DFT results

DFT (PBEsol) gives orthorhombic Cd3ZnTe4 (Pmm2, no. 25) a reciprocal of the direction-averaged inverse hole effective mass of 0.158 m_e, a Voigt–Reuss–Hill shear modulus of 16.00 GPa, a VRH Young's modulus of 42.73 GPa, a Γ-point frequency of the computational cell's topmost phonon branch of 173.4 1/cm, a Poisson's ratio (Voigt–Reuss–Hill average) of 0.335 and a polycrystalline longitudinal sound velocity of 3.326 km/s.
DFT (LDA) gives orthorhombic WAlO4 (Cmmm, no. 65) ((001) biaxial strain, ε = -2%) an average DOS within approximately ±0.2 eV of the Fermi level of 0.218 states/eV per atom, an E_strained − E_unstrained of 13.93 meV atom⁻¹ and an average in-plane stress (tensile positive) of -11.25 GPa.
DFT (PBEsol) predicts that trigonal Sc2HfIr2 (P-3m1, no. 164) (under uniaxial strain of +1.5% in the [11-20] direction) has an atomic volume of 19.4 A^3/atom.
DFT (LDA) gives monoclinic LaScInN3 (P2/m, no. 10) (remark: doubtful: it includes the strain energy of another functional's geometry) a formation energy from the elements of -1.13 eV per atom.
DFT (r2SCAN) gives cubic PbNbO3 (Pm-3m, no. 221) (remark: without LO-TO splitting) a highest-frequency Γ mode without LO–TO splitting of 539 1/cm.
DFT (LDA) gives BaMgAg (P-6m2) a formation energy from the elements of -0.16 eV per atom.
r²SCAN+SOC predicts that orthorhombic RuCu3Al4 (Cmmm, no. 65) has a formation energy from the elements of -0.41 eV per atom.
DFT (PBEsol) predicts that rhombohedral barium hexafluorostannate (R-3m, no. 166) (under uniaxial strain of +2% in the [11-20] direction) (remark: without LO-TO splitting) has a highest-frequency Γ mode without LO–TO splitting of 562 1/cm.